We ran DFT (PBE) on ordered Hf$_{0.5}$Zr$_{0.5}$N [C2/m] and found that its a-axis length is 10.70 Å, its lattice parameter b is 3.226 Å, its length of lattice vector c is 5.605 Å and its β (conventional cell) is 100.1 °. We ran DFT (PBEsol) on InB$_2$P$_2$As [I$\bar{4}$m2] and found that its a-axis length is 3.488 Å and its length of lattice vector c is 15.91 Å.